Calculations on SrAuAs (P63/mmc) with TM yield a formation energy of -0.89 eV/atom.
With r²SCAN, we obtain for Si4TiW (F222, orthorhombic) a formation energy of -0.40 eV/atom.
Calculations on LiHfPtGa (F-43m) with r²SCAN yield a formation energy of -0.92 eV/atom.
Calculations on IrRhIn2 (Pmmm) with SOGGA yield a formation energy of -0.26 eV/atom.